Calculated properties

compound  symmetry  system  method  remark  result
δ-Pd2Al3  P-3m1  +2% biaxial strain in the (11-20) plane, other dimensions held  r2SCAN meta-GGA  -  avg. NN distance rNN 2.580 angstrom; min. Pd–1NN distance 2.580 angstrom; longest Pd bond length in the first coordination shell 2.986 angstrom
Mg4SnSe2Te3  R3m, rhombohedral  -  DFT (PBEsol)  without LO-TO splitting  top zone-centre optical mode 286 cm⁻¹
ordered MgTaI0.5Br3.5  Cm, monoclinic  -  r2SCAN meta-GGA  doubtful: it includes the strain energy of another functional's geometry  formation energy per atom -1.1 eV/atom
NbSiC2  P63mc, hexagonal  -  SevenNet-l3i5 (machine-learned potential)  -  bulk modulus K 179 GPa
Ba2SrAs2  P-3m1  -  DFT-LDA  without LO-TO splitting  top zone-centre optical mode 150 cm⁻¹
GePb2C2Sn  I-4m2  -  HISS  -  D(E) averaged from about 0.2 eV below to about 0.2 eV above EF 0.333 states/eV per atom
CsLiZnSe2  I-4m2, tetragonal  -  MACE-MPA-0+D3(BJ) (machine-learned potential)  without LO-TO splitting  top zone-centre optical mode 373 cm⁻¹
CuPtCd4  P4/mmm  -  HISS  doubtful  ΔH_mix relative to PtCd2 (Fm-3m) and CuCd2 (Fm-3m) 2.333 meV/atom
NbRuMo4  Cmm2  -  TPSS  -  magnetic moment 0.1 Bohr magnetons per atom
Pb2ZnSnSe4  R-3m, rhombohedral  -  PET-OMat-S (machine-learned potential)  -  formation energy per atom -0.5 eV/atom
LaPd4Ag2  I4/mmm, tetragonal  -  PET-OMAD-S (machine-learned potential)  -  lowest Γ-point phonon frequency excluding acoustic modes (imaginary reported as negative) 67.14 cm⁻¹
YZrLi2  Fm-3m  -  HISS  -  volume per atom 22 Å³/atom
Pd2AuIn  P4/mmm, tetragonal  -  optPBE-vdW  without LO-TO splitting  top zone-centre optical mode 168 cm⁻¹
Ge2Si  P3m1, trigonal  -  Tersoff (force field)  -  volume per atom 22 Å³/atom
ordered Rb0.5K0.5O  C2/c, monoclinic  uniaxial strain ∥ [001]: +0.75%  HSE06 hybrid DFT  -  volume per atom 21 Å³/atom
Sn2BiSbSe5  R3m, rhombohedral  -  r²SCAN+rVV10  -  density 6.272 g/cc; avg. NN distance rNN 2.829 angstrom; unit-cell parameter a 4.099 angstrom; c 52.57 angstrom; first-shell ⟨d⟩ at the Se site 2.946 angstrom
Rb3ScBr6  R-3, rhombohedral  -  HSE06+BSE  -  binding energy E_bind of the lowest momentum-direct exciton 1.942 eV; first bright exciton energy EX 3.330 eV; RI at 589 nm (incl. excitons) 1.909
SrMgTaPt2  I-4m2  -  r²SCAN+SOC  -  D(E) averaged from about 0.2 eV below to about 0.2 eV above EF 0.893 states/eV per atom
Rb2AgAuTe2  P-6m2, hexagonal  -  optB88-vdW  -  volume per atom 35 Å³/atom
Na2LiInBr2Cl4  P1, triclinic  -  DFT (PBEsol)  -  S-wave velocity of the polycrystalline material 1.601 km/s; Debye temperature from elastic constants 178.2 K
CsRbZnSe  F-43m, cubic  -  r2SCAN meta-GGA  -  low-frequency dielectric constant 19
B2 CoGa  Pm-3m, cubic  uniaxial strain ∥ [001]: +2%  r2SCAN meta-GGA  without LO-TO splitting  top zone-centre optical mode 246 cm⁻¹
Ca3HgZn2Te6  P3m1, trigonal  -  rSCAN  doubtful: it includes the strain energy of another functional's geometry  formation energy per atom -1.0 eV/atom
ordered Cd0.5Zn0.5Se0.25S0.75  C2, monoclinic  -  PET-MAD-S 1.6 (machine-learned potential)  -  volume per atom 23 Å³/atom